polar o-Hf₀.₂₅Zr₀.₇₅O₂ with 3.12% of the cations replaced by Mg and 1.56% of the O sites left vacant as compensation (stress-free, one quasi-random Zr24Hf7MgO63 cell) was studied in HSE06 hybrid DFT (remark: not checked against measurements), where its BH equals 202 GPa and its modulus of rigidity (Hill average) equals 104 GPa. the gas-phase formation of SiH₃Br and BH₂Br from SiH₂Br₂ and BH₃ via ligand exchange was studied in CCSD(T)//ωB97X-D3(BJ) (remark: not checked against measurements), where its molar reaction enthalpy ΔrH at T = 298 K equals -3.6 kJ mol⁻¹. substitutional Pt on the Si site near the Si(001) surface covered with Si₄O₅N₂ (3.4 Å into the Si from interface 1) was studied in r2SCAN meta-GGA (remark: one site in one model), where its energy of the 0/-1 charge transition level above the valence-band maximum of silicon equals 0.62 eV. Within HSE06 + one-dimensional multiphonon theory, the La–Cu complex (La_Hf–Cuᵢ) in monoclinic HfO₂ (P2₁/c) (net spin 1 μB at charge +1 and 0 μB at charge 0) (remark: one vibration describes it poorly; other routes probably dominate; such values missed their lab check badly, and real capture can be far faster) is found to have a direct multiphonon electron capture cross-section at 300 K, charge state +1 of 2.4e-22 cm², a direct multiphonon electron capture cross-section at 150 K, charge state +1 of 7.6e-23 cm², a direct multiphonon electron capture cross-section at 450 K, charge state +1 of 1.3e-21 cm², an electron capture coefficient Cn at 300 K by direct multiphonon capture, initial charge state +1 of 2.3e-15 cm³/s and an Eσ for electron capture near 300 K, initial charge state q = +1 of 0.08 eV. an additional iron atom in the amorphous HfO₂ matrix (charge +2, mean over cells) was studied in r2SCAN meta-GGA (remark: not checked against measurements; a learned potential made the glass; a lower path may be missing), where its diffusion barrier for 10 Å of travel starting at the global-minimum site equals 2.69 eV. Interstitial H (Hᵢ) in cubic Sc₂O₃ (Ia3̄) (net spin 0 μB at charge +1 and 1 μB at charge 0) was studied in HISS (remark: one charge is never the lowest (negative U); one vibration describes it poorly; such values missed their lab check), where its Huang–Rhys factor for lattice relaxation after the charge-state change 0 → +1, evaluated in charge state +1 equals 57, its effective phonon frequency ħΩ for charge state +1 in the +1/0 configuration coordinate diagram equals 101 meV and its effective phonon frequency ħΩ for charge state 0 in the +1/0 configuration coordinate diagram equals 69 meV. an intermediate in the insertion channel leading to Rh(SiHCl₂)Cl₂ in the gas-phase RhCl₃ + SiHCl reaction (singlet, with both the old and the new bonds) was studied in ωB97X-D3(BJ) (remark: a ground state's spin is unsure), where its S − S(separated reactants) at 298 K and 1 bar equals -170.0 J/(mol K). Within optB88-vdW//rev-vdW-DF2, adsorbed CH₃NH on Al-terminated Ni₂Al₃(101̄1) (remark: the same calculation in rev-vdW-DF2 missed its lab check) is found to have a formation energy referenced to gas-phase CH₄, NH₃ and H₂ of -0.78 eV.